Simulation summary

When CsScSeTe (R3m, No. 160) is calculated with MACE-MPA-0 (machine-learned potential), the arithmetic mean of the Voigt and Reuss shear moduli is 20.96 GPa, the Young's modulus E in the Hill approximation is 51.86 GPa, the single-crystal elastic constant C11 is 60.55 GPa, the single-crystal elastic constant C12 is 17.70 GPa, the single-crystal elastic constant C13 is 18.12 GPa and the single-crystal elastic constant C33 is 67.47 GPa. We ran PET-OMat-S (machine-learned potential) on KTlSn2Br6 (R3, No. 146) and found that its arithmetic mean of the Voigt and Reuss shear moduli is 2.53 GPa, its Young's modulus E in the Hill approximation is 6.58 GPa, its maximum zone-centre vibrational frequency of the computational cell is 155.9 cm⁻¹, its ΔE_mix vs. R3c TlSnBr3 and R3c KSnBr3 is 0.063 meV/atom, its Poisson's ratio (Voigt–Reuss–Hill average) is 0.300 and its longitudinal sound speed in the polycrystalline material is 1.483 km s⁻¹. We ran PET-OMAD-S (machine-learned potential) on BaSrAg4S4 (C2/m, No. 12) and found that its arithmetic mean of the Voigt and Reuss shear moduli is 20.26 GPa, its Young's modulus E in the Hill approximation is 54.57 GPa, its maximum zone-centre vibrational frequency of the computational cell is 264.8 cm⁻¹, its ΔE_mix vs. P-3m1 SrAg2S2 and P-3m1 BaAg2S2 is 6.233 meV/atom, its Poisson's ratio (Voigt–Reuss–Hill average) is 0.347 and its longitudinal sound speed in the polycrystalline material is 3.831 km s⁻¹. We ran PET-MAD-S 1.6 (machine-learned potential) on InGa5AlP7 (R3m) and found that its arithmetic mean of the Voigt and Reuss shear moduli is 44.87 GPa, its Young's modulus E in the Hill approximation is 112.5 GPa, its single-crystal elastic constant C11 is 143.6 GPa, its single-crystal elastic constant C12 is 45.96 GPa, its single-crystal elastic constant C13 is 36.47 GPa and its single-crystal elastic constant C33 is 158.8 GPa.